When the trigonal TiSe2 (0001)/tetragonal TiSb2 (112) interface is calculated with r²SCAN+rVV10, the work of separation is 0.566 J/m², the shortest distance across is 2.66 Å and the contact potential is 1.07 eV. We ran r²SCAN+rVV10 on the hexagonal Mg (0001)/cubic LiBr (100) interface (remark: this method failed a lab check: work of separation) and found that its work of separation is 0.203 J/m². When the body-centered cubic Ra (110)/orthorhombic PdGe (111) interface is calculated with r²SCAN+rVV10, the work of separation is 1.85 J/m², the shortest distance across is 2.86 Å and the contact potential is -2.21 eV. When the rhombohedral Sb2Te3 (0001)/rhombohedral Al2O3 (0001) interface is calculated with r²SCAN+rVV10, the work of separation is 0.424 J/m², the shortest distance across is 3.00 Å and the interface dipole is -0.717 eV. When P4/nmm ZrSiSe(001) on P63/mmc YCuO2(10-10) is calculated with r²SCAN+rVV10 (remark: this method failed a lab check: work of separation), the work of separation is 0.961 J/m². When the cubic YSe (100)/cubic YP (100) interface is calculated with r²SCAN+rVV10, the work of separation is 1.84 J/m², the shortest distance across is 2.76 Å and the contact potential is -1.34 eV. When R-3m RbTmO2(0001) on Cmcm InBr(010) is calculated with r²SCAN+rVV10, the work of separation is 0.198 J/m², the shortest distance across is 3.62 Å and the interface dipole is -1.84 eV. When I41/amd YSi2(101) on P4/nmm BiOF(001) is calculated with r²SCAN+rVV10 (remark: this method failed a lab check: work of separation), the work of separation is 1.76 J/m². We ran r²SCAN+rVV10 on the face-centered cubic Ag (100)/zircon-type CaCrO4 (101) interface, fit 2 (remark: this method failed a lab check: work of separation) and found that its work of separation is 0.621 J/m². We ran r²SCAN+rVV10 on Aea2 Si2CN4(100) on F-43m CdTe(100) and found that its work of separation is 0.431 J/m², its shortest distance across is 2.21 Å and its interface dipole is 0.446 eV. We ran r²SCAN+rVV10 on I4/mmm KAgO(101) on P63/mmc MoS2(0001) and found that its work of separation is 0.259 J/m², its shortest distance across is 3.00 Å and its interface dipole is -1.63 eV. We ran r²SCAN+rVV10 on the hexagonal Co (0001)/tetragonal PrOI (001) interface, fit 2 (remark: this method failed a lab check: work of separation) and found that its work of separation is 0.367 J/m². We ran r²SCAN+rVV10 on the SiC (110) (F-43m)/pyrochlore-type La2Zr2O7 (110) interface and found that its work of separation is 1.37 J/m², its shortest distance across is 1.67 Å and its interface dipole is 1.50 eV. We ran r²SCAN+rVV10 on Pmn21 AgCd2GaS4(100) on P213 RuSi(100) and found that its work of separation is 1.63 J/m², its shortest distance across is 2.33 Å and its interface dipole is 0.481 eV. We ran r²SCAN+rVV10 on the rhombohedral BiI3 (01-12)/monoclinic ZrSe3 (001) interface and found that its work of separation is 0.191 J/m², its shortest distance across is 3.61 Å and its interface dipole is 0.229 eV. We ran r²SCAN+rVV10 on Fm-3m LaSe(100) on Pnnm PtGe2(110) and found that its work of separation is 1.61 J/m², its shortest distance across is 2.82 Å and its contact potential is -2.14 eV. When the cubic Th3P4 (110)/hexagonal MoSe2 (0001) interface is calculated with r²SCAN+rVV10, the work of separation is 0.431 J/m², the shortest distance across is 2.74 Å and the interface dipole is -0.155 eV. When the ζ-Fe2N-type W2C (010)/cubic CoSi2 (110) interface is calculated with r²SCAN+rVV10, the work of separation is 4.16 J/m², the shortest distance across is 1.95 Å and the contact potential is -0.292 eV. We ran r²SCAN+rVV10 on the monoclinic Ni3Sn4 (100)/orthorhombic Si2N2O (110) interface (remark: this method failed a lab check: work of separation) and found that its work of separation is 1.69 J/m². When R-3m CdCN2(11-20) on Fd-3m Ge(110) is calculated with r²SCAN+rVV10, the work of separation is 1.16 J/m², the shortest distance across is 2.00 Å and the interface dipole is -0.987 eV. When F-43m GaAs(110) on I-42d ZnSiAs2(101), fit 2 is calculated with r²SCAN+rVV10, the work of separation is 0.788 J/m², the shortest distance across is 2.35 Å and the interface dipole is -0.324 eV. When the tetragonal InGaSb2 (100) [zincblende (110)]/rhombohedral BaTiO3 (11-20) interface is calculated with r²SCAN+rVV10, the work of separation is 0.605 J/m², the shortest distance across is 1.87 Å and the interface dipole is 0.689 eV. When the NaCl-type TmN (100)/B3 BeTe (110) interface is calculated with r²SCAN+rVV10, the work of separation is 0.593 J/m², the shortest distance across is 1.59 Å and the interface dipole is -1.60 eV. We ran r²SCAN+rVV10 on the hexagonal YGa2 (11-20)/tetragonal Ba2SnO4 (001) interface (remark: this method failed a lab check: work of separation) and found that its work of separation is 0.907 J/m².